First-principles data

- gaseous Se(OH), name: hydroxoselenium: ωB97M-V without VV10//ωB97X-D3(BJ) dipole moment 1.38 D
- amorphous Ga-Zn oxide (Ga:Zn = 5:1), Zn atom (bonded to 3 O; to 4 O without the defect; 3.23 Å from the defect) at an O vacancy holding two H (charge +2; as one H on metal and a hydroxyl; the missing O was bonded to 2 Ga and 2 Zn; nearest metals Ga at 1.8 Å, Zn at 2.2 Å, Ga at 2.3 Å, Zn at 2.5 Å and Ga at 3.2 Å): HSE06 on r2SCAN geometries (remark: such values missed their lab check; a learned potential made the glass) quadrupole coupling C_Q of ⁶⁷Zn 46.1 MHz
- amorphous SiO2 with 4.1 OH per nm², butanethiol adsorbed, 1.45 nm² cell, gas at 10 Pa: transition-state theory on HSE06-D3(BJ)//r2SCAN+rVV10 (remark: not checked against measurements; one patch of a glass that a learned potential made; the slab has a lower form) log10 of the equilibrium fractional coverage by the intact molecule, ignoring reactions (250 °C) -4.3
- clean C54-TiSi2(001) slab, surface Si atom (bonded to 2 Si and 3 Ti, and to C of the adsorbate; 0.1 Å above the adsorbate-free surface's top heavy atom) beside intact adsorbed CO, surface coverage 0.64 nm⁻²: r2SCAN ΔSCF on r2SCAN+rVV10 geometries (remark: its lab check passed, but had no case like this; the thin slab distorts; the surface is metastable, as it has a lower form) core-level Si 2p3/2 binding energy (from the Fermi level, calibrated to one measured line) 99.28 eV, core-level Si 2p3/2 binding-energy shift (relative to the substrate's own line) 0.31 eV, initial-state part of the Si 2p3/2 shift (relative to the substrate's own line) 0.29 eV, final-state (screening) part of the Si 2p3/2 shift (relative to the substrate's own line) 0.02 eV
- clean, 2×1-reconstructed three-layer Ge film on Si(001), reaction Si2H6(g) → SiH3* + SiH3* (dissociative adsorption; the two halves go to the two atoms of one dimer) at whichever two nearby dimer atoms give the lowest path (bare Ge and bare Ge), in-plane supercell area 2.36 nm²: transition-state theory on HSE06-D3(BJ)//r2SCAN+rVV10 (remark: r2SCAN+rVV10 missed its lab check on barriers) log10 of the rate of crossing the barrier in s⁻¹ (from the gas at 1 Torr, per free site, 400 °C) -0.8, log10 of the rate of crossing the barrier in s⁻¹ (from the gas at 1 Torr, per free site, 600 °C) -0.2, log10 of the rate of crossing the barrier in s⁻¹ (from the gas at 1 Torr, per free site, 800 °C) 0.3, log10 of the rate of crossing the barrier in s⁻¹ (from the gas at 1 Torr, per free site, 1000 °C) 0.7, log10 of the rate constant of crossing the barrier in s⁻¹ (from the adsorbed state, 400 °C) 4.5, log10 of the rate constant of crossing the barrier in s⁻¹ (from the adsorbed state, 600 °C) 6.2
- surface step MoCl2* + H* → MoCl* + HCl* on the (110) face of molybdenum: harmonic transition-state theory on r2SCAN+rVV10//rev-vdW-DF2 (remark: the same calculation in rev-vdW-DF2 missed its lab check on barriers; probably too high; only an estimate, as no saddle converged) log10 of the forward rate constant in s⁻¹ (200 °C, per site at unit coverages) -19.2, log10 of the forward rate constant in s⁻¹ (300 °C, per site at unit coverages) -13.0, log10 of the forward rate constant in s⁻¹ (400 °C, per site at unit coverages) -8.6, log10 of the backward rate constant in s⁻¹ (300 °C, per site at unit coverages) 8.7
- bixbyite In2O3 (Ia-3), Sc on In's site, charge +1, spin 1/2, on the In site with 6 O at a mean 2.19 Å, about C1 symmetry, nucleus: In with 6 O at 2.14 to 2.35 Å, 2.35 Å from the atom with the most spin, mean of 2 alike: r2SCAN on HSE06 geometries (remark: the isotropic part lacks core polarization) isotropic ¹¹⁵In hyperfine coupling a -55.1 MHz, axial ¹¹⁵In hyperfine coupling b (A∥ = a + 2b) 1.25 MHz
- an isolated pair of neutral Cl and Rh atoms, lowest electronic state found, relative to the separate atoms: scalar-relativistic ωB97M-V (remark: not checked against measurements) interaction energy (0.6 Å apart) 793.4 eV, interaction energy (0.7 Å apart) 480.5 eV, interaction energy (0.8 Å apart) 289.9 eV, interaction energy (0.9 Å apart) 172.4 eV, interaction energy (1 Å apart) 104.2 eV, interaction energy (1.1 Å apart) 64.03 eV
- amorphous HfO2 with 6.7 OH/nm², inhibitor layer of 1,3-dimethylimidazol-2-ylidene (bound by IMe + H* → C5H9N2*), in-plane cell area 1.19 nm²: ωB97M-V//r2SCAN+rVV10 (remark: r2SCAN+rVV10 missed its lab check on layers' densities and losses; one more molecule would fit; one patch of a glass that a learned potential made) reaction energy per added molecule (from 0 to 0.8 per nm²) -1.84 eV, reaction energy per added molecule (from 0.8 to 1.7 per nm²) -1.03 eV
- gas-phase dissociation TaCl4(OSiMe3)⁺ (in loosely held pieces) → TaCl3(OSiMe3)⁺ + Cl: ωB97M-V//ωB97X-D3(BJ) (remark: not checked against measurements) dissociation energy at 0 K 0.83 eV
- the gas-phase dissociation GaCpMe2 → GaMe2 + Cp: ωB97M-V//ωB97X-D3(BJ) (remark: not checked against measurements) bond dissociation energy at 0 K 2.92 eV
- amorphous Si3N4, surface groups: 4.3 NH2/nm² + 4.3 NH/nm², reaction [C4H10O3Si]H* + MoO2Cl2 → [C4H10O3Si]MoO2Cl* + HCl at a full inhibitor layer of butyltrihydroxysilane (bound by Si(nBu)(OH)3 + NH2* → SiC4H11O3* + NH3; 3.4 per nm²), less one molecule per cell,, in-plane cell area 1.16 nm²: ωB97M-V//r2SCAN+rVV10 (remark: not checked against measurements; its edge-sharing tetrahedra may be unusually reactive; one patch of a glass that a learned potential made; the reference layer relaxed to a lower form; the slab has a lower form) transition-state energy (relative to the separated reactants) -0.09 eV, activation barrier (from the adsorbed state) 1.31 eV, reaction energy (from the separated reactants to the adsorbed products) -0.42 eV, reaction energy (from the separated reactants to the separated products) -0.27 eV
- SiIN(C(CH3)(NCH3))(CH3) adsorbed on Ni/Si-terminated NiSi(111): rev-vdW-DF2 shortest bond from adsorbate N to surface Si 1.86 Å, shortest bond from adsorbate Si to surface Ni 2.27 Å, shortest bond from adsorbate Si to surface Si 2.43 Å, longest C-N bond length within the adsorbate 1.48 Å, C-C bond length within the adsorbate 1.50 Å, N-Si bond length within the adsorbate 1.87 Å
- hydroxylated α-Al2O3(0001) with a bridging OH density of 15.3 nm⁻², band of the O-H stretch of OH bonded to two Al (the higher in wavenumber of 2 such; one mode per cell) at the reacting site before the step O-H* + SiH3(NSi2H6) → O-SiH3* + disilazane, 1.4 nm² per periodic cell: rev-vdW-DF2 (remark: not checked against measurements) infrared intensity (per cell, field normal to the surface) 10 km/mol
- interstitial O in amorphous InGaZnO4, at a site where it rests at charge 0 as a peroxide ion, with O bonded to Ga at 1.88 Å, Zn at 2.07 Å, and O bonded to Zn at 2.00 Å, Zn at 2.22 Å: hybrid DFT (HSE06) (remark: a learned potential made the glass; not checked against measurements, and a related check on crystals missed; one site in one model; includes a lasting rearrangement of the glass) transition level above valence band (0/-2) 1.52 eV
- reaction Ti(CH3)2Cp2* → Ti(cyclo[CCHCHCHCH])(CH3)2(Cp)* + H* on Al-terminated Al3Ti(110): harmonic transition-state theory on RPBE//rev-vdW-DF2 (remark: it probably has a faster way to split; the reactant is unbound in this method, so this means little) log10 of the forward rate constant in s⁻¹ (200 °C) -3.0, log10 of the forward rate constant in s⁻¹ (300 °C) -0.3, log10 of the forward rate constant in s⁻¹ (400 °C) 1.6